First-principles data

1. amorphous Hf28.7Y7.6Si1.9O40.2N21.6: r2SCAN meta-GGA (remark: a learned potential made the glass) εs 23.047
2. amorphous AlN: r²SCAN+rVV10 (remark: a learned potential made the glass) average Z*(Al) 2.60 e, average Z*(N) -2.60 e